First-principles data

compound & space group & functional & formation enthalpy [eV atom⁻¹] \\
\hline
BiTiO3 & P41212 & r2SCAN+U+rVV10 & -2.40 \\